DFT results

The H-As pair (Hᵢ–As_Si) in α-quartz SiO₂ (space group P3₂21) (total magnetic moment 1 μB for q = -1 and 0 μB for q = -2, metastable configuration at q = -2) was studied in r²SCAN (remark: it has rearranged away from the named sites; one charge is never the lowest (negative U); the pair isn't bound at some charges; one charge would lose its carrier to a band), where its total mass-weighted distortion ΔQ (-1/-2) equals 7.29 amu^½ Å and its max. atomic displacement, -1/-2 equals 0.61 angstrom.
Within HSE06, a S-for-O substitution (S_O) in monoclinic HfO₂ (O site type: 3 × Hf at mean 2.08 Å, spin polarization 0 μB at q = 0 and 1 μB at q = -1) is found to have a total mass-weighted distortion ΔQ (0/-1) of 2.21 amu^½ Å and a max. atomic displacement, 0/-1 of 0.17 angstrom.
Within HISS, Zn on Si's site next to interstitial Fe in diamond cubic Si (space group Fd-3m) (net spin 4 μB at charge 0 and 3 μB at charge -1) is found to have a total mass-weighted distortion ΔQ (0/-1) of 1.44 amu^½ Å and a max. atomic displacement, 0/-1 of 0.16 angstrom.
An Ag-for-Si substitution (Ag_Si) in 4H-SiC (Si(h) site, total magnetization 1 μ_B (q = -2) and 0 μ_B (q = -3), metastable structure at q = -3) was studied in r²SCAN, where its total mass-weighted distortion ΔQ (-2/-3) equals 0.54 amu^½ Å and its max. atomic displacement, -2/-3 equals 0.04 angstrom.
Within HISS, interstitial Fe (Feᵢ) in β-Si₃N₄ (total magnetic moment 2 μB for q = 0 and 3 μB for q = -1, metastable configuration at q = 0) (remark: a lower electronic state was found) is found to have a total mass-weighted distortion ΔQ (0/-1) of 4.62 amu^½ Å and a max. atomic displacement, 0/-1 of 0.48 angstrom.
Within HISS, a Ga self-interstitial (Gaᵢ) in monoclinic InGaZnO₄ (space group P2/m) (ordered cations, spin moment of 1 μB in the +2 charge state and 0 μB in the +1 charge state, with the +1 state in a metastable geometry) (remark: one charge is never the lowest (negative U); the same atoms are lower as another defect) is found to have a total mass-weighted distortion ΔQ (+2/+1) of 1.89 amu^½ Å and a max. atomic displacement, +2/+1 of 0.15 angstrom.
Within HSE06, antisite Ga on the N sublattice (Ga_N) in GaN (net spin moment: 3 μB for charge +1, 2 μB for charge 0) is found to have a total mass-weighted distortion ΔQ (+1/0) of 1.71 amu^½ Å and a max. atomic displacement, +1/0 of 0.10 angstrom.
Within r²SCAN, interstitial C in wurtzite AlN (space group P63mc) (net spin 0 μB at charge +2 and 1 μB at charge +1, in a metastable form at charge +2) is found to have a total mass-weighted distortion ΔQ (+2/+1) of 3.55 amu^½ Å and a max. atomic displacement, +2/+1 of 0.57 angstrom.
A vacancy on the O sublattice (V_O) in corundum (Al₂O₃) (net spin moment: 1 μB for charge -1, 0 μB for charge -2) was studied in DD-r2SCAN (remark: one charge is never the lowest (negative U)), where its total mass-weighted distortion ΔQ (-1/-2) equals 2.22 amu^½ Å and its max. atomic displacement, -1/-2 equals 0.29 angstrom.
Within DD-r2SCAN, a Re-for-Ga substitution (Re_Ga) in GaAs (net spin moment: 1 μB for charge +1, 0 μB for charge 0) is found to have a total mass-weighted distortion ΔQ (+1/0) of 1.01 amu^½ Å and a max. atomic displacement, +1/0 of 0.04 angstrom.
Within DD-r2SCAN, a silicon divacancy (V_Si–V_Si) in zinc-blende Si₀.₅Ge₀.₅ (ordered-alloy cell, N↑ − N↓ equivalent to 1 μB with defect charge +1 and 0 μB with defect charge 0) (remark: the same atoms are lower as another defect; it has rearranged away from the named sites; the spin is unsure; may be a broken-symmetry spin state) is found to have a total mass-weighted distortion ΔQ (+1/0) of 1.96 amu^½ Å and a max. atomic displacement, +1/0 of 0.10 angstrom.